Task: estimate the PBE result for AgNi (space group R-3m) (+1% isotropic strain within the (11-20) plane).
Answer: density of states at the Fermi level 1.037 states/eV per atom, mean Fermi velocity 3.226 10⁵ m/s, energy relative to the unstrained cell 1.864 meV/atom and mean in-plane stress, positive in tension 2.199 GPa

Q: What does HSEsol give for rutile germanium dioxide?
A: The calculated band gap is 3.5 eV.
Measurements on it find a band gap of 4.68 eV (rutile).

Task: estimate the PBE+D3(BJ) result for Ga4TeSe2S (space group P3m1).
Answer: bulk modulus 31 GPa

Q: What does PBE give for La2YAlO6 (space group Pm)?
A: The formation energy is -3.3 eV per atom.

Q: What does r2SCAN give for Al2GaInO6 (space group R3) (uniaxial strain ε = -1% along [0001])?
A: The lattice constant a is 5.031 Å, the lattice constant c is 13.28 Å, the density is 5.725 g/cm³, the mean distance to the nearest neighbour is 1.915 Å, the shortest distance from O to its first shell of neighbours is 1.882 Å and the longest distance from O to its first shell of neighbours is 2.264 Å.

Q: What does TASK give for MgCdZn2Se4 (space group P3m1)?
A: The calculated smallest direct gap is 2.582 eV.

Q: What does r2SCAN give for ZrHfGeSiO8 (space group I-4)?
A: The calculated smallest direct gap is 4.749 eV.

Q: What does PBE give for Pt4VSi3 (space group Pm)?
A: The density of states within about 0.2 eV of the Fermi level is 0.571 states/eV per atom, the spin polarisation near the Fermi level is 23.86 % and the largest spin moment on one atom is 1.523 μB.

Task: estimate the LDA result for zinc-blende gallium arsenide (+1.6% [110] uniaxial strain, lateral dimensions fixed).
Answer: lowest optical phonon at the zone centre (negative if imaginary) 264.4 cm⁻¹

Q: What does PET-OMat-S (machine-learned potential) give for Al2Ag3Ni3 (space group Pmm2)?
A: The volume is 14 Å³ per atom.

Q: What does PBE give for Ga2S2Te (space group I4/mmm)?
A: The volume is 20 Å³ per atom.

Q: What does PBEsol give for Al3BSb2As2 (space group Pmm2)?
A: The lattice constant a is 3.990 Å, the lattice constant b is 4.011 Å, the lattice constant c is 11.65 Å, the density is 4.322 g/cm³ and the mean distance to the nearest neighbour is 2.418 Å.

Task: estimate the PBE result for FePbCaSrO6 (space group F-43m).
Answer: largest spin moment on one atom 2.807 μB

Q: What does PET-OMAD-S (machine-learned potential) give for SnMg2SiAs4 (space group I-4) (-2% isotropic strain within the (110) plane)?
A: The energy relative to the unstrained cell is 5.563 meV/atom and the mean in-plane stress, positive in tension is -1.762 GPa.

Task: estimate the PBEsol result for Sn2Ni2CuAg3 (space group P-4m2) (-1.6% isotropic strain within the (001) plane).
Answer: volume 15 Å³ per atom

Q: What does PET-OMat-S (machine-learned potential) give for ordered Si0.5Ge2.5N4 (space group Pm) (+1.5% isotropic strain within the (010) plane)?
A: The volume is 13 Å³ per atom.